First-principles data

elementary step SiH3OC(CH3)(CHC(CH3)(O))(ads) → acac(ads) + SiH3(ads) on the Ru(10-11) surface, acac: acetylacetonate by harmonic transition-state theory on rev-vdW-DF2 (remark: this method missed its lab check on barriers; the path may rise further; it probably has a faster way to split; only an estimate, as no saddle converged) => 300 °C reverse rate constant per site at unit coverages, log10(k/s⁻¹) -18.1, log10 γ at 300 °C, γ = reaction probability per gas-surface collision 0.0
Si2H6* → 2 SiH3* step on WSi2(112) (tetragonal, Si-terminated) at an O precoverage of 12.9 atoms per nm², 1.24 nm² cell by harmonic transition-state theory on RPBE//rev-vdW-DF2 (remark: the surface itself rearranges; may include a further rebuilding of the surface; only an estimate, as no saddle converged) => 300 °C reverse rate constant per site at unit coverages, log10(k/s⁻¹) -7.5, log₁₀ of the reaction probability per gas-surface collision at 300 °C, without blocking by the layer -31.4